Cu₄NiP₂ (Cmcm) by r²SCAN+rVV10 -> magnetic moment per atom 0.0 μB/atom
Ti₂AlN₃ (P3̄m1) by r2SCAN -> enthalpy of formation -1.7 eV atom⁻¹
Cu3NiO5 (C2/c) by r²SCAN+U -> enthalpy of formation -0.8 eV atom⁻¹
AlCr₃C₂ (P6₃/mmc) by r2SCAN -> volume 11 Å3/atom